Simulation summary

Crystal & Symmetry & Case & Functional & Remark & Result \\
\hline
ZrO2 & P42/nmc & Pd on Zr's site & DD-RSH-CAM & - & shortest Pd–O separation, defect charge -1 1.96 angstrom; displacement of Pd from the lattice site in charge state -1 0.43 angstrom; shortest Pd–O separation, defect charge -2 1.94 angstrom; displacement of Pd from the lattice site in charge state -2 1.07 angstrom; shortest Pd–O separation, defect charge -3 2.10 angstrom; displacement of Pd from the lattice site in charge state -3 0.89 angstrom \\
Si & - & Fe interstitial complexed with Sn at a substitutional site (Fe$_{i}$–Sn$_{Si}$), charge +1, spin 3/2, about C2v symmetry, nucleus: Si with 4 Si at 2.33 to 2.36 Å, 4.8 Å from the atom with the most spin, mean of 2 alike & HSE06 & - & N↑ − N↓ in the atom's Voronoi cell 0.008 electrons; site-projected net spin of s character (PAW sphere) 0.001 electrons; spin-up minus spin-down p occupation in the atom's PAW sphere 0.004 electrons; d-orbital spin population in the atom's PAW sphere 0.001 electrons \\
gas-phase reaction Si(nPr)(OMe)3 + H2O → Si(OH)(OMe)3 + C3H8 & - & - & PBE0-D3(BJ) & - & imaginary frequency of the transition state (absolute value) 1236 cm^-1; interatomic distance between oxygen and hydrogen in the transition state, for the bond that breaks 1.251 angstrom; interatomic distance between silicon and carbon in the transition state, for the bond that breaks 2.173 angstrom; TS C-H bond distance (bond being made) 1.353 angstrom; TS Si-O bond distance (bond being made) 1.871 angstrom \\
amorphous InGaZnO_x (In/Ga/Zn molar ratio 4/2/3) & - & O atom (neighbours Ga at 1.86 Å (which has 3 O), In at 2.10 Å (5 O), In at 2.32 Å (5 O), In at 2.54 Å (6 O); 2.24 Å from the defect) at an O vacancy (charge +1; the missing O was bonded to 2 In and 1 Ga; nearest metals Ga at 1.7 Å, In at 2.0 Å, In at 2.1 Å, In at 3.1 Å and Ga at 3.2 Å) & r²SCAN & not checked against measurements; a learned potential made the glass; this form is never the stable one in HSE06 & ¹⁷O isotropic hyperfine coupling constant -69.4 MHz; principal value of A(¹⁷O) with the smallest magnitude -59.9 MHz; intermediate-magnitude principal value of the ¹⁷O hyperfine tensor -60.6 MHz; oxygen-17 principal hyperfine parameter A of largest magnitude -87.8 MHz \\
CH3F adsorbed on Mo/N-terminated β-Mo2N(001) & - & - & rev-vdW-DF2 & - & ZPE change on adsorption 0.03 eV; net atoms-in-molecules (AIM) charge of the adsorbate -0.04 e; work function change upon adsorption at one adsorbate per 1.08 nm² -0.60 eV; top harmonic vibrational frequency of the adsorbed species 3075 cm^-1 \\
gaseous BH3(PH3) & - & name: trihydrido(phosphine)boron & CCSD(T)//ωB97X-D3(BJ) & not checked against measurements; the ion is at best metastable; a dipole-bound anion wouldn't show in this basis & electron affinity (adiabatic, anion in loosely held pieces) -0.26 eV \\
(10-10) LaCl$_{3}$ & - & reaction La* + pyridine(g) → La(py)* (py = pyridine) at a top La atom (originally bonded to 8 Cl), 1.96 nm² cell & HSE06-D3(BJ)//r2SCAN+rVV10 & not checked against measurements & ΔE of ligand uptake -1.33 eV \\
reaction Al(CH3)2Cl* → Al(CH3)2* + Cl* on Al-terminated θ-CuAl2(001) precovered with 2.2 acac per nm² & - & 1.83 nm² cell, acac: acetylacetonate & optB88-vdW//rev-vdW-DF2 & the same calculation in rev-vdW-DF2 missed its lab check on clean surfaces' barriers; the layer has a lower arrangement that the search missed; the saddle has no imaginary mode on a rigid slab; the surface itself rearranges; it binds differently on the clean surface; the clean surface's cell may differ in width & coverage-induced shift of the transition-state energy from its clean-surface value, both relative to the gas phase -0.01 eV \\
isolated neutral Te–Bi diatomic system & - & lowest electronic state found, head-on collision, by centre-of-mass energy & scalar-relativistic r2SCAN & not checked against measurements; lacks spin-orbit coupling, which matters here & distance of closest approach at 1 eV 2.122 angstrom; distance of closest approach at 3 eV 2.037 angstrom; distance of closest approach at 10 eV 1.856 angstrom; distance of closest approach at 30 eV 1.617 angstrom; distance of closest approach at 100 eV 1.317 angstrom \\
the gas-phase reaction Ga(nPr)3 → GaH(nPr)2 + propene & - & - & PBE0-D3(BJ) & - & imaginary frequency of the transition state (absolute value) 704 cm^-1; interatomic distance between carbon and hydrogen in the transition state, for the bond that breaks 1.703 angstrom; interatomic distance between gallium and carbon in the transition state, for the bond that breaks 2.155 angstrom; TS Ga-H bond distance (bond being made) 1.673 angstrom \\
isolated neutral Fe–Ta diatomic system & - & lowest electronic state found, relative to the separate atoms & scalar-relativistic CCSD(T) & not checked against measurements; lacks spin-orbit coupling, which matters here; less sure, as one determinant describes the pair poorly & pair potential V(r) at r = 1.6 Å 0.874 eV; pair potential V(r) at r = 1.8 Å -1.837 eV \\
Ru5 adsorbed on single-layer 1T-SnS$_{2}$ & - & - & r2SCAN+rVV10 & this method missed its lab check; reactions weren't searched for, so a lower one may exist & ΔE (surface-bond-breaking vs lowest-energy intact configuration) -3.78 eV \\